Simulation summary

CsTbCdTe3 (space group Cmcm)
functional: HSE06 hybrid DFT
remark: 4f levels left out
calculated lowest direct bandgap: 2.25 eV
calculated band gap in the presence of spin-orbit coupling: 1.93 eV